DFT results

PBEsol on rescaled r2SCAN geometries gives a freestanding [010]-oriented nanowire, 0.6 nm in diameter, of AlCu₃ (Pmmn, no. 59) (12 atoms per axial period (Al₃Cu₉), setting with b longer than a) (remark: not checked against measurements; partly reconstructed from the ideal cut) a per-atom excess energy E_exc vs. bulk (0 K) of 0.921 eV/atom and a (E − E_bulk)/A at 0 K (A the nominal surface area) of 1.84 J/m². RPBE on rescaled r2SCAN geometries gives a free-standing 1.16 nm thick (110) film of Al2Sc (Fd-3m) (9 atomic layers, both faces Al-terminated) (remark: not checked against measurements) an excess energy with respect to bulk at 0 K with metallic aluminum as the reference for surplus atoms of 0.241 eV/atom and a nominal-area surface energy γ (0 K, excess atoms at the chemical potential of bulk Al metal) of 1.21 J/m². RPBE on rescaled r2SCAN geometries gives a freestanding [001]-oriented nanowire, 0.58 nm in diameter, of Ru₂Si (Pnma, no. 62) (15 atoms per unit cell, composition Ru₁₀Si₅) (remark: not checked against measurements; partly reconstructed from the ideal cut) a per-atom excess energy E_exc vs. bulk (0 K) of 1.262 eV/atom and a (E − E_bulk)/A at 0 K (A the nominal surface area) of 2.21 J/m². PBEsol on rescaled r2SCAN geometries predicts that a freestanding [110]-oriented nanowire, 0.6 nm in diameter, of CTa (Fm-3m, no. 225) (8 atoms per unit cell, composition Ta₄C₄) (remark: not checked against measurements) has a per-atom excess energy E_exc vs. bulk (0 K) of 1.621 eV/atom and a (E − E_bulk)/A at 0 K (A the nominal surface area) of 3.53 J/m². PBEsol on rescaled r2SCAN geometries predicts that a freestanding (100) thin film (t = 0.64 nm) of NW₂ (I4₁/amd, no. 141) (thickness of 3 atomic planes) (remark: not checked against measurements) has a per-atom excess energy E_exc vs. bulk (0 K) of 0.548 eV/atom and a (E − E_bulk)/A at 0 K (A the nominal surface area) of 2.36 J/m². RPBE on rescaled r2SCAN geometries predicts that a freestanding [2-1-10]-oriented nanowire, 1.06 nm in diameter, of Al₃Cu₂ (P-3m1, no. 164) (25 atoms per unit cell, composition Al₁₅Cu₁₀) (remark: not checked against measurements; run without spin, though it may be magnetic) has a per-atom excess energy E_exc vs. bulk (0 K) of 0.444 eV/atom and a (E − E_bulk)/A at 0 K (A the nominal surface area) of 1.25 J/m². PBEsol on rescaled r2SCAN geometries predicts that a freestanding (10-10) thin film (t = 1.2 nm) of Al₃Ir (P6₃/mmc, no. 194) (10-atomic-layer slab with two Al-terminated surfaces) (remark: not checked against measurements; partly reconstructed from the ideal cut) has an excess energy with respect to bulk at 0 K with metallic aluminum as the reference for surplus atoms of 0.248 eV/atom and a nominal-area surface energy γ (0 K, excess atoms at the chemical potential of bulk Al metal) of 1.56 J/m². RPBE on rescaled r2SCAN geometries gives a freestanding (100) thin film (t = 1.68 nm) of PtSi (Pnma, no. 62) (24 atomic planes, both surfaces ending in Si 0.96 Å above the adjacent Pt plane as cut) (remark: not checked against measurements) a per-atom excess energy E_exc vs. bulk (0 K) of 0.142 eV/atom and a (E − E_bulk)/A at 0 K (A the nominal surface area) of 1.25 J/m². RPBE on rescaled r2SCAN geometries predicts that a freestanding (100) thin film (t = 2.87 nm) of AlSc (Pm-3m, no. 221) (17-atomic-layer slab with two Al-terminated surfaces) (remark: not checked against measurements) has an excess energy with respect to bulk at 0 K with metallic aluminum as the reference for surplus atoms of 0.089 eV/atom and a nominal-area surface energy γ (0 K, excess atoms at the chemical potential of bulk Al metal) of 1.04 J/m². r2SCAN gives a free-standing 1.02 nm diameter [100] nanowire of Nb3Al (Pm-3n) (24 atoms per repeat, as Al6Nb18) (remark: not checked against measurements; magnetic here, unlike the bulk, perhaps spuriously) a per-atom excess energy E_exc vs. bulk (0 K) of 1.047 eV/atom and a (E − E_bulk)/A at 0 K (A the nominal surface area) of 2.42 J/m². RPBE on rescaled r2SCAN geometries gives a free-standing 1.57 nm diameter [100] nanowire of TiSi2 (Fddd) (with a the shortest axis and c the longest, 66 atoms per repeat, as Ti22Si44) (remark: not checked against measurements; partly reconstructed from the ideal cut) a per-atom excess energy E_exc vs. bulk (0 K) of 0.380 eV/atom and a (E − E_bulk)/A at 0 K (A the nominal surface area) of 1.67 J/m². RPBE on rescaled r2SCAN geometries gives a freestanding [100]-oriented nanowire, 1.65 nm in diameter, of AsNb (I4₁md, no. 109) (42 atoms per unit cell, composition Nb₂₁As₂₁) (remark: not checked against measurements; partly reconstructed from the ideal cut) a per-atom excess energy E_exc vs. bulk (0 K) of 0.447 eV/atom and a (E − E_bulk)/A at 0 K (A the nominal surface area) of 1.64 J/m². r2SCAN predicts that a freestanding [100]-oriented nanowire, 0.97 nm in diameter, of PdSi (Pnma, no. 62) (28 atoms per unit cell, composition Pd₁₄Si₁₄) (remark: not checked against measurements; partly reconstructed from the ideal cut) has a per-atom excess energy E_exc vs. bulk (0 K) of 0.504 eV/atom and a (E − E_bulk)/A at 0 K (A the nominal surface area) of 1.33 J/m².